Formula, Symmetry, Method, Result
Ta2CrRh, P4/mmm, r2SCAN, interband ε2 (0.5 eV) 47; interband ε2 (0.75 eV) 42; interband ε2 (1 eV) 35; interband ε2 (1.25 eV) 31; interband ε2 (1.5 eV) 34; interband ε2 (2 eV) 26
Sr3Rh2Bi4, #12, HSE06, calculated band gap 0.0 eV